First-principles data

In3GaSeS3 (space group Pm), neutral In vacancy (next to 1 In, 2 S and 1 Se), 32-atom cell by v2-sregTM => total magnetic moment per cell 1.001 Bohr magnetons, largest single-site spin moment (m<sub>max</sub>) 0.387 Bohr magnetons
BrCa<sub>2</sub>P (space group R-3m) by PBEsol => calculated energy band gap 1.4 eV
AsCu<sub>2</sub>S<sub>4</sub>Zn (space group I-42m) by r2SCAN => a-axis length 5.367 Å, c-axis lattice parameter 10.71 Å
SnGe2Si4 (space group P1), Sb substituting for Sn (next to 1 Ge, 1 Si and 2 Sn), 1 in 4 by LDA (remark: doubtful: it includes the strain energy of another functional's geometry) => substitutional energy 0.4 eV
TiPtSe4 (space group C2/m), sheet, 2 layers by HSE06+D3 => calculated lowest direct bandgap 1.511 eV
monoclinic Bi<sub>2</sub>Rh, (010) slab, slab thickness = 13.6 Å by HSEsol+SOC => calculated energy band gap 0.0 eV; vs expt.: bulk Bi2Rh (phase not stated): band gap = 0 eV (a metal, no gap)
Rb₂LiRhH₆ (space group P3̄m1, No. 164), (112̄0) facet, 5.9 Å film by r2SCAN => ionization potential 4.2 eV
Ba2PN3 (space group Cmcm) by r2SCAN => calculated lowest direct bandgap 1.942 eV
CrIr<sub>2</sub> (space group P-62m), (10-10) slab, slab thickness = 18.5 Å by r2SCAN (remark: doubtful) => work function 5.0 eV
LiSn2BiSe4 (space group P2/m), Hf substituting for Bi, 1 in 4 by r²SCAN+SOC (remark: doubtful: it includes the strain energy of another functional's geometry) => substitutional energy -2.7 eV
Li<sub>2</sub>N<sub>5</sub>Ta<sub>3</sub> (space group C2/m), substitutional niobium impurity at the tantalum site (site 2 of 3), doped with 16.7% niobium by HSE06 => mean density of states in a window of roughly ±0.4 eV centred on E<sub>F</sub> 0.107 states/eV per atom
AsOYZn (space group R-3m), (11-20) slab, slab thickness = 7.8 Å by HSE06 => surface formation energy 0.8 J m-2
Al<sub>2</sub>As<sub>5</sub>B<sub>2</sub>Ga (space group R3m) by r2SCAN => a-axis length 3.768 Å, c-axis lattice parameter 46.71 Å, theoretical density 4.511 g/cm³, average distance from each atom to its closest neighbor 2.239 Å, minimum atomic pair distance r<sub>min</sub> 2.063 Å
Cu<sub>5</sub>Pt (space group Cm), neutral copper vacancy (site 4 of 5), periodic cell with 36 atoms by r²SCAN+SOC => mean density of states in a window of roughly ±0.4 eV centred on E<sub>F</sub> 0.386 states/eV per atom
S<sub>4</sub>Se<sub>2</sub>Sn<sub>2</sub>Ta (space group Cm) by rVV10 => E<sub>f</sub> -0.6 eV/atom
Pt<sub>2</sub>SiY (space group Pnma), (100) slab, slab thickness = 10.9 Å by r2SCAN => surface formation energy 1.9 J m-2
Al<sub>3</sub>NiRu<sub>2</sub> (space group P4/mmm), (101) slab, slab thickness = 8.4 Å by HSE06 => work function 3.9 eV
Ag<sub>2</sub>BeGeSe<sub>4</sub> (space group I-4), substitutional sulfur impurity at the selenium site, 1/16 substitution by HSE06 => calculated largest gap near E<sub>F</sub> 1.746 eV, calculated energy gap between occupied and unoccupied states 1.746 eV
Rh<sub>3</sub>Se<sub>8</sub> (space group R-3), substitutional gallium impurity at the rhodium site, 1/9 substitution by r2SCAN => a-axis length 8.607 Å, c-axis lattice parameter 10.34 Å, mean dopant–neighbour distance over the 6 closest atoms 2.609 Å, per-atom volume change ΔV/V<sub>0</sub> 1.231 %
Co<sub>4</sub>IrRu (space group Amm2) by PBEsol => lowest zone-center optical phonon frequency (negative if imaginary) 110.5 cm⁻¹
Bi4S2TeSeCl4 (space group Cm) by LDA (remark: doubtful: it includes the strain energy of another functional's geometry) => ΔE<sub>mix</sub> vs. P3m1 Bi<sub>2</sub>STeCl<sub>2</sub> and P3m1 Bi<sub>2</sub>SSeCl<sub>2</sub> 1.462 meV/atom
Ag<sub>6</sub>MgY (space group C2/m), substitutional lutetium impurity at the yttrium site, 1/4 substitution by HSE06 => mean density of states in a window of roughly ±0.4 eV centred on E<sub>F</sub> 0.322 states/eV per atom
Co<sub>3</sub>Fe<sub>5</sub>NiPd (space group P4mm), (110) slab, slab thickness = 7.6 Å by r2SCAN (remark: doubtful) => spin polarisation of the electronic states near the Fermi level -42.95 %
ferroelectric alpha-Br<sub>4</sub>K<sub>2</sub>Zn (space group P2<sub>1</sub>), neutral bromine vacancy (site 4 of 4), 28-atom host supercell, chemical potentials taken from the elemental phases by WC (remark: doubtful: it includes the strain energy of another functional's geometry) => ΔE<sub>f</sub> 3.8 eV